Computed values

HSEsol predicts that Rb2AgI3 (space group Pnma) has a theoretical VBM–CBM gap of 3.6 eV.

hybrid DFT (HSE06) predicts that LiZnAuS2 (space group Pccm) has a theoretical VBM–CBM gap of 2.8 eV.

r2SCAN+rVV10 gives CuScTi2S6 (space group R-3) a theoretical VBM–CBM gap of 0.5 eV.

hybrid DFT (HSE06) predicts that BaBePH (space group P3m1) has a theoretical VBM–CBM gap of 2.1 eV.